DFT results

crystal, space group, system, method, remark, result
Ti₃Co₂Au₃, #189, -, EAM (force field), -, lowest zone-centre optic mode frequency (negative when imaginary) 43.84 cm-1
In₂Ga₄AlSb₇, #160, -, GGA-PBEsol, -, volume 30.4 Å³ per atom
Mn₂Co₄AlGe, #123, -, PBEsol+SOC, -, average DOS within approximately ±0.2 eV of the Fermi level 0.398 states/eV per atom; maximum local spin moment 2.805 Bohr magnetons; largest absolute orbital contribution to an atom's magnetic moment 0.022 Bohr magnetons
InBi (indium monobismuthide), #129, "+2.4% biaxial strain in the (110) plane, other dimensions held", r²SCAN, -, average nearest-neighbor distance 3.103 Å; shortest bond length from Bi to its first coordination sphere 3.103 Å; distance from bismuth to the furthest atom in its first coordination sphere 3.103 Å
Ni₅Ag₂Sb, #139, -, HSE, without LO-TO splitting, highest phonon wavenumber at q = 0 (without LO–TO splitting) 251 cm-1
LuZrBi, #129, -, r²SCAN, -, lowest zone-centre optic mode frequency (negative when imaginary) 55.18 cm-1
VCr2CoRh4, I4/mmm, at 1.5 GPa, GGA-PBEsol, doubtful, ΔV/V -0.598 %
ordered Hf₀.₅Zr₀.₅GeO₄, #111, -, HSE, -, crystallographic density D_x 7.148 g cm⁻³; average nearest-neighbor distance 1.924 Å; cell parameter a 4.821 Å; lattice parameter c 5.428 Å; mean bond length between the Ge site and its 4 nearest neighbours 1.893 Å
ordered Pd₅AuSe₀.₅S₀.₅, #139, "+2% uniaxial strain along [001], other dimensions held", GGA-PBEsol, -, average DOS within approximately ±0.4 eV of the Fermi level 0.657 states/eV per atom; uniaxial normal stress (compression negative) 4.358 GPa
In₄Al₂NSb₅, #6, -, r²SCAN, -, average DOS within approximately ±0.4 eV of the Fermi level 0.141 states/eV per atom
cubic perovskite BaMoO3, Pm-3m, -, PBEsol+U, -, bulk modulus B_0 198 GPa
SrNiPdSn, #187, -, SevenNet-0 (machine-learned potential), without LO-TO splitting, highest phonon wavenumber at q = 0 (without LO–TO splitting) 189 cm-1
Sc₃Rh₂Ag₃, #189, -, SevenNet-l3i5 (machine-learned potential), -, lowest zone-centre optic mode frequency (negative when imaginary) 56.43 cm-1
H-type lanthanum pyrosilicate, -, -1.5% uniaxial strain along [010], GGA-PBEsol, -, E(ε) − E(0) 1.385 meV/atom; uniaxial normal stress (compression negative) -2.324 GPa
D022 NbAl3, I4/mmm, -, WC, -, formation energy -0.43 eV atom⁻¹
Ca₂Ti₂SnO₈, #12, +1.5% uniaxial strain along [001], r²SCAN, doubtful, effective mass of electrons 2.18 mₑ